Within r2SCAN, LiSc₆RhBr₁₂ (space group R-3, No. 148) is found to have a magnetic moment of 0.00 μB per atom.
Within r2SCAN+U, Mg₇Th₂O₁₁ (space group P4/nmm, No. 129) is found to have a magnetic moment of 0.00 μB per atom.
Within r2SCAN+D4, Bi2Te3 (space group P63mc) is found to have a magnetic moment of 0.00 μB per atom.
Tl4Ta3WO12 (space group R-3m) was studied in r2SCAN+rVV10, where its magnetic moment equals 0.00 μB per atom.
Within HSE06, InGa2O3N (space group R3m) is found to have a magnetic moment of 0.00 μB per atom.
Nb6Ni16Ge3As4 (space group I4/mmm) was studied in r2SCAN, where its magnetic moment equals 0.00 μB per atom.
PbZnO₂ (space group Pnnm, No. 58) was studied in r2SCAN, where its magnetic moment equals 0.00 μB per atom.
Ni₂GeSi₃ (space group R3m, No. 160) was studied in r2SCAN, where its magnetic moment equals 0.00 μB per atom.
ZnMnO₂ (space group R-3m, No. 166) was studied in r2SCAN+U, where its magnetic moment equals 0.00 μB per atom.
Hg3Cd7F20 (space group C2/m) was studied in r2SCAN+rVV10, where its magnetic moment equals 0.00 μB per atom.
Within HSE06, MgCd₃GeS₆ (space group Cc, No. 9) is found to have a magnetic moment of 0.00 μB per atom.
Within r2SCAN+rVV10, K3Sr16Sm5SbAsS22 (space group P1) (remark: 4f moments left out) is found to have a magnetic moment of 0.00 μB per atom.
Ga₁₆BiAs₁₅ (space group I-43m, No. 217) was studied in r2SCAN, where its magnetic moment equals 0.00 μB per atom.
Within r2SCAN, La₂AlRhO₆ (space group P2₁/c, No. 14) is found to have a magnetic moment of 0.00 μB per atom.
Within r2SCAN, AgAu₂Al₆ (space group P-3m1, No. 164) is found to have a magnetic moment of 0.00 μB per atom.
Within r2SCAN, La₃InO₆ (space group Cmc2₁, No. 36) is found to have a magnetic moment of 0.00 μB per atom.
Within r2SCAN, BiMgNbO6 (space group P-421m) is found to have a magnetic moment of 0.00 μB per atom.
Within HSE06+D3, Cd₂ZnBeTe₄ (space group I-4, No. 82) is found to have a magnetic moment of 0.00 μB per atom.
Ag₁₅B₁₆AtO₃₂ (space group P1, No. 1) was studied in r2SCANh, where its magnetic moment equals 0.00 μB per atom.
Within HSE06+D3, Ga₂TeS (space group Pmma, No. 51) is found to have a magnetic moment of 0.00 μB per atom.
Within r2SCAN, W₂OsRh₃ (space group Pmn2₁, No. 31) is found to have a magnetic moment of 0.00 μB per atom.
LaLuSe₃ (space group Cmcm, No. 63) was studied in r2SCAN+rVV10, where its magnetic moment equals 0.00 μB per atom.
Within r2SCAN, LaNi₂As₂ (space group Imm2, No. 44) is found to have a magnetic moment of 0.00 μB per atom.
Within r2SCAN, RbK₂Pt₈ (space group P6₃/mmc, No. 194) is found to have a magnetic moment of 0.00 μB per atom.
Within r2SCAN+rVV10, RuPt₂Sb₂As₂Te₂ (space group Pbca, No. 61) is found to have a magnetic moment of 0.00 μB per atom.
Co₂HfGe (space group Cmcm, No. 63) was studied in r2SCAN, where its magnetic moment equals 0.00 μB per atom.
Within r2SCAN, Ti₄W₈Au₃ (space group I4mm, No. 107) is found to have a magnetic moment of 0.00 μB per atom.
Within r2SCAN, Ba2Ag2O5 (space group P42/m) (remark: the magnetic order is undecided) is found to have a magnetic moment of 0.01 μB per atom.
CsTi₂₈B₃₂O₈N₈ (space group R-3m, No. 166) was studied in r2SCAN+rVV10, where its magnetic moment equals 0.00 μB per atom.
BaLa₃SbTe₃ (space group P4/mmm, No. 123) was studied in r2SCAN+rVV10, where its magnetic moment equals 0.00 μB per atom.
ScHf₃C₄ (space group R-3m, No. 166) was studied in r2SCAN, where its magnetic moment equals 0.00 μB per atom.
Within r2SCAN, Pt2GaSb (space group Pmmn) is found to have a magnetic moment of 0.00 μB per atom.